Simulation summary

With PBE0-D3(BJ) on r2SCAN+rVV10 geometries, we obtain for the reaction Si-H + HCl → Si-Cl + H2 of one molecule with one Si-H bond in hydrogenated amorphous silicon carbon nitride (SiCN:H) with 39 at.% H (model composition Si36N22C28H54) (at one 1.49 Å bond picked as typical, with the attacked Si bonded to 2 H and 2 C, and the leaving H to 1 Si) (remark: the glass is a bond-switching model) a calculated supercell bandgap at the Γ point prior to insertion of the molecule of 5.46 eV, a calculated reactant-state energy gap of the cell at the Gamma point (molecule alongside) of 5.51 eV, a calculated electronic gap of the cell at k = 0 in the transition state (TS) of 4.80 eV and a calculated Γ-point band gap of the product supercell of 5.48 eV.